First-principles data

* tetragonal Ga2CuIr2CrV2 in P-4m2, no. 115: GGA-PBEsol volume per atom 13.1 Å³/atom